Computed values

Hg1 Se2 Te2 Zn3 (No. 156), (0001) in-plane biaxial strain of +3% by PBEsol+U → energy relative to the unstrained structure 12.62 meV atom⁻¹, average in-plane stress (σxx + σyy)/2 (tensile > 0) 2.514 GPa
PaOBr3 (C2/m), +1.2% shear strain between [100] and [010] by r2SCAN+D3(BJ) → energy relative to the unstrained structure 0.059 meV atom⁻¹, shear stress 0.054 GPa
Ba2 Mo1 O6 Ti1 (No. 123), ε_biax = -1.5% in the (001) plane, all other strains zero by PET-OMAD-S (machine-learned potential) → energy relative to the unstrained structure 8.276 meV atom⁻¹, average in-plane stress (σxx + σyy)/2 (tensile > 0) -7.218 GPa
rutile vanadium(IV) oxide, +1% [100] uniaxial strain by PET-OMat-S (machine-learned potential) → energy relative to the unstrained structure 0.610 meV atom⁻¹, longitudinal stress in uniaxial tension (+) or compression (−) 1.841 GPa
Hf1 O8 Si2 Ti1 (No. 47), (010) in-plane biaxial strain of -4.5% by r²SCAN (remark: doubtful) → energy relative to the unstrained structure 95.81 meV atom⁻¹
Cs2 Ge3 O9 Ti1 (No. 176), (0001) in-plane biaxial strain of +1.5% by PET-MAD-S 1.6 (machine-learned potential) → energy relative to the unstrained structure 2.668 meV atom⁻¹, average in-plane stress (σxx + σyy)/2 (tensile > 0) 1.752 GPa
Sn3PO4F3 (R3), +0.8% uniaxial strain along [1-100] by MACE-MPA-0 (machine-learned potential) → energy relative to the unstrained structure 0.078 meV atom⁻¹, longitudinal stress in uniaxial tension (+) or compression (−) 0.163 GPa
rutile titanium(IV) oxide, -0.75% [001] uniaxial strain by WC → energy relative to the unstrained structure 0.709 meV atom⁻¹, longitudinal stress in uniaxial tension (+) or compression (−) -2.964 GPa
Mn1 Nb1 Zr1 (No. 74), -0.8% [001] uniaxial strain by SevenNet-0 (machine-learned potential) (remark: doubtful: it relaxed to a cell whose proportions differ from the given one's by over 8%) → energy relative to the unstrained structure 0.165 meV atom⁻¹, longitudinal stress in uniaxial tension (+) or compression (−) -0.397 GPa
B6O (R-3m), +0.8% uniaxial strain along [1-100] by PET-MAD-S 1.6+D3(BJ) (machine-learned potential) → energy relative to the unstrained structure 0.794 meV atom⁻¹, longitudinal stress in uniaxial tension (+) or compression (−) 4.231 GPa
InP (indium monophosphide), (001) in-plane biaxial strain of +2% by GFN1-xTB (tight binding) → energy relative to the unstrained structure 4.991 meV atom⁻¹, average in-plane stress (σxx + σyy)/2 (tensile > 0) 1.499 GPa
Sr2AlTaO6 (strontium aluminum tantalate) (No. 123), (001) in-plane biaxial strain of +1% by GGA-PBEsol → energy relative to the unstrained structure 2.759 meV atom⁻¹, average in-plane stress (σxx + σyy)/2 (tensile > 0) 3.879 GPa